DFT results

According to revPBE0+SOC, rhombohedral Sn2Ge3SeTe4 (R3m) (-2.4% (11-20) biaxial strain) has a calculated minimum vertical band gap of 0.758 eV. According to SCAN+rVV10, Tl2H2I3Br (Fmm2) (+0.5% biaxial strain in the (001) plane) has a calculated minimum vertical band gap of 2.053 eV. At the HISS+SOC level, Sn5S2Se3 (R-3m) (on the lattice of Pb5S2Se3) (remark: doubtful: the gap is so narrow that the bands may be crossed or inverted) shows a calculated minimum vertical band gap of 0.055 eV. According to HSEsol, tetragonal CdZn4SSe4 (I-4m2) has a calculated minimum vertical band gap of 2.070 eV. According to DFT (PBEsol), tetragonal CsCaSb (cesium calcium antimonide) (P4/nmm) (same cell size and shape as CsSrSb) has a calculated minimum vertical band gap of 1.488 eV. According to HISS, rhombohedral SnSb2Te4 (R-3m) (+1.2% (0001) biaxial strain) has a calculated minimum vertical band gap of 0.567 eV. According to DFT-LDA, Ba3O2S (P-3m1) has a calculated minimum vertical band gap of 1.856 eV. According to M06-SX, orthorhombic Y2SSe2 (Immm) has a calculated minimum vertical band gap of 2.633 eV. At the M06-SX level, monoclinic CSe2 (C2/c) shows a calculated minimum vertical band gap of 2.883 eV. At the DD-RSH-CAM level, Zr2TaNbO8F2 (P2) shows a calculated minimum vertical band gap of 6.316 eV. At the HSE06 hybrid DFT level, rhombohedral CaHfN2 (calcium hafnium nitride) (R-3m) shows a calculated minimum vertical band gap of 2.359 eV. According to PBE0, SrCaAuSb (F-43m) has a calculated minimum vertical band gap of 1.219 eV. According to HISS+SOC, Ga5BSb6 (Pmm2) has a calculated minimum vertical band gap of 0.746 eV. According to GW (G₀W₀@r2SCAN), cubic Ca2CdH6 (calcium cadmium hydride) (Fm-3m) has a calculated minimum vertical band gap of 2.096 eV. According to vdW-DF2, cubic K-Sr-Bi compound KSrBi (F-43m) has a calculated minimum vertical band gap of 0.837 eV. According to HSE06 hybrid DFT, triclinic AlPOSe3 (P1) has a calculated minimum vertical band gap of 3.128 eV and a hole conductivity effective mass (directional harmonic mean) of 1.146 m0. At the GW (G₀W₀@r2SCAN) level, trigonal InSbSSe2 (P3m1) shows a calculated minimum vertical band gap of 0.890 eV. At the r2SCAN meta-GGA level, Na3AuO (Pm-3m) (+3% biaxial strain in the (001) plane) shows a calculated minimum vertical band gap of 1.323 eV. At the HSE06 hybrid DFT level, monoclinic Na2TlInBr4 (sodium thallium indium bromide) (P2/m) (-1.5% [100] uniaxial strain) shows a calculated minimum vertical band gap of 3.432 eV, a ΔE vs. the undeformed cell of 0.367 meV atom⁻¹ and a σ_uniaxial (tensile > 0) of -0.240 GPa. According to r2SCAN meta-GGA, orthorhombic ScIn2AlN4 (scandium indium aluminum nitride) (Amm2) (pressure: 12 GPa) has a calculated minimum vertical band gap of 1.971 eV. At the HSE06 hybrid DFT level, zinc-blende GaP (F-43m) shows a calculated minimum vertical band gap of 2.874 eV. As measured, it has a smallest direct gap of 2.78 eV (zincblende, 300 K). At the HSE06 hybrid DFT level, orthorhombic AlB2N3 (Imm2) shows a calculated minimum vertical band gap of 4.793 eV. According to HSE06 hybrid DFT, monoclinic In2TiCl6 (indium titanium chloride) (C2/m) has a calculated minimum vertical band gap of 2.136 eV. According to ωB97X, Al4NP3 (P-4m2) (on the lattice of Ga4NP3) has a calculated minimum vertical band gap of 6.461 eV.